Simulation summary

Calculations on Mg2FeO4 (Cmmm) (magnetic moments in a 120° spiral) with WC (remark: doubtful: the smearing may have much effect on the result) yield an energy relative to the parallel start of -0.790 meV per Fe atom.
Calculations on La2GeBr2 (P-3m1) (+2.25% shear strain between [1-100] and [11-20]) with r2SCAN+D3(BJ) (remark: doubtful) yield a mean electron mass of 0.35 m_e.
Calculations on Ca3Au2AgTl3 (P-62m) (biaxially strained by +3% in the (0001) plane) with r2SCAN yield a lattice constant a of 8.380 Å, a lattice constant c of 3.718 Å, a density of 9.069 g/cm³, a mean distance to the nearest neighbour of 3.053 Å, a shortest distance from Ca to its first shell of neighbours of 3.169 Å and a longest distance from Ca to its first shell of neighbours of 3.718 Å.
Calculations on CaBi2TiO6 (R3) (under 16 GPa pressure) with PBEsol yield a calculated band gap of 2.51 eV.
With HSE06+D3(BJ), we obtain for C4H9NO2Se (P-1) ([010] axis strained uniaxially by +1%) (remark: doubtful) a mean electron mass of 1.87 m_e.
Calculations on V3Cr3Sb2 (R32) (fixed V3Mo3Sb2 cell) with r2SCAN (remark: doubtful) yield a mean distance to the nearest neighbour of 2.561 Å and a mean distance from the Cr site to its 14 nearest neighbours of 2.911 Å.
With WC, we obtain for Sr2HfTiSe6 (P4mm) (under 1.5 GPa pressure) a calculated band gap of 0.00 eV.
Calculations on Sr4AgAu2Bi (R-3m) with PET-OMat-S (machine-learned potential) yield a volume of 31.4 Å³/atom.
With PBEsol, we obtain for Pb6S3SeTe2 (Cm) an energy of formation of -0.34 eV/atom.
Calculations on Mg2PtPd3 (Cmmm) (+2.25% biaxial strain in the (001) plane) with HSE06 yield a volume of 15.6 Å³/atom.
With r2SCAN, we obtain for β-Ga2Se3 (Cc) a shortest distance from Se to its first shell of neighbours of 2.337 Å and a longest distance from Se to its first shell of neighbours of 2.470 Å.
Calculations on PbCdSe2 (Pmc21) with r2SCAN yield a hole mass (harmonic mean over directions) of 0.603 m_e and a median energy of the optical transitions of 4.469 eV.